{"compound": "trigonal Li2F", "space_group": "P-3m1", "system": "substitutional B impurity at the F site, 1 in 9", "method": "DFT-PBE", "substitution energy [eV]": 7.51}
{"compound": "triclinic Zr2Sn2S3Se5", "space_group": "P1", "system": "substitutional Br impurity at the Se site (site 4 of 5), 1 in 10", "method": "PET-MAD-S 1.6+D3(BJ) (machine-learned potential)", "substitution energy [eV]": -0.66}
{"compound": "triclinic Sn2S2SeTe", "space_group": "P1", "system": "substitutional As impurity at the S site (site 4 of 4), 1 in 8", "method": "r2SCAN+D3(BJ)", "substitution energy [eV]": 1.68}
{"compound": "hexagonal In2ScAlO6", "space_group": "P-6m2", "system": "substitutional F impurity at the O site (next to 1 Al), 1 in 18", "method": "DFT (LDA)", "remark": "doubtful: it includes the strain energy of another functional's geometry", "substitution energy [eV]": 0.58}
{"compound": "monoclinic InGa3O6", "space_group": "Cm", "system": "substitutional P impurity at the O site (site 6 of 6), 1 in 18", "method": "DFT-PBE", "substitution energy [eV]": 4.73}
{"compound": "rhombohedral lanthanum zinc titanate (La2ZnTiO6)", "space_group": "R-3", "system": "substitutional Ba impurity at the La site, 1 in 6", "method": "PET-OMat-S (machine-learned potential)", "substitution energy [eV]": 3.27}
{"compound": "YCo2Ge2", "space_group": "I4/mmm", "system": "Ni substituting for Co, 1 in 10", "method": "PET-OMat-S (machine-learned potential)", "substitution energy [eV]": -0.07}
{"compound": "NbMoN2", "space_group": "P-6m2", "system": "W substituting for Nb, 1 in 8", "method": "r2SCAN+SOC", "remark": "doubtful: it includes the strain energy of another functional's geometry", "substitution energy [eV]": 1.99}
{"compound": "1T-SnSe2", "space_group": "P-3m1", "system": "I substituting for Se, 1 in 18", "method": "PBE+D3(BJ)", "remark": "doubtful", "substitution energy [eV]": -0.29}
{"compound": "Sb4Se3Te3", "system": "S substituting for Te (site 3 of 3) in a sheet, 1 in 6", "method": "PET-OMat-S (machine-learned potential)", "substitution energy [eV]": -0.05}
{"compound": "tetragonal PbSiC2", "space_group": "P-4m2", "system": "substitutional In impurity at the Si site, 1 in 8", "method": "vdW-DF2", "remark": "doubtful: it includes the strain energy of another functional's geometry", "substitution energy [eV]": 1.98}
{"compound": "rhombohedral lithium oxide (Li2O)", "space_group": "R-3m", "system": "substitutional Cd impurity at the Li site, under +1.6% of biaxial strain in the (111) plane, 1 in 16", "method": "PBEsol+D3(BJ)", "remark": "doubtful: it includes the strain energy of another functional's geometry", "substitution energy [eV]": 5.16}